First-principles data

Hf<sub>3</sub>Rh<sub>2</sub>CuGaAl<sub>2</sub> (space group Cm), V<sub>Hf</sub><sup>0</sup> center (site 2 of 2), supercell of 27 atoms
functional: WC
density of states within about 0.4 eV of the Fermi level: 0.496 states/eV per atom

MnFe<sub>6</sub>Ga (space group P-6m2)
functional: DFT-PBEsol
remark: doubtful
density of states within about 0.4 eV of the Fermi level: 1.027 states/eV per atom
spin polarisation near the Fermi level: 1.51 %
largest spin moment on one atom: 2.490 μB

Y<sub>2</sub>RhNi<sub>3</sub>Ga<sub>4</sub> (space group C222), Hg<sub>Ga</sub> center (site 1 of 3), substituted fraction x = 1/12
functional: DFT-r2SCAN
density of states within about 0.4 eV of the Fermi level: 0.584 states/eV per atom

Zr<sub>5</sub>N<sub>2</sub> (space group P-1), Hf<sub>Zr</sub> center (site 2 of 3), substituted fraction x = 1/20
functional: OFR2
density of states within about 0.4 eV of the Fermi level: 0.679 states/eV per atom

CuAlGe (space group F-43m), Al<sub>i</sub><sup>0</sup> center, supercell of 24 atoms
functional: optB86b-vdW
density of states within about 0.4 eV of the Fermi level: 0.282 states/eV per atom

W2RhCo (space group I4/mmm), Ag substituting for Rh, 1 in 8
functional: AM05
density of states within about 0.4 eV of the Fermi level: 0.673 states/eV per atom

VNi<sub>2</sub>Zn (space group P4/mmm), Cd<sub>Zn</sub> center, substituted fraction x = 1/8
functional: OFR2
density of states within about 0.4 eV of the Fermi level: 0.731 states/eV per atom

Cu<sub>2</sub>Sn (space group P4/nmm), As<sub>Sn</sub> center, substituted fraction x = 1/8
functional: DFT-HSE06
density of states within about 0.4 eV of the Fermi level: 0.258 states/eV per atom